Simulation summary

Crystal	Symmetry	Functional	Result
C2H4CuN8O2	P-1	HSE06	electronic dielectric constant 2.91; index of refraction 1.71; optical birefringence 0.327; normal-incidence reflectance below the band gap 0.068; optical polarizability 14.8 Å³ per formula unit
Cs3CdBr5	I4/mcm, tetragonal	r2SCAN and r2SCAN+rVV10	electronic dielectric constant 2.90; phonon contribution to the static permittivity 3.71; index of refraction 1.70; optical birefringence 0.010; normal-incidence reflectance below the band gap 0.068; optical polarizability 32.5 Å³ per formula unit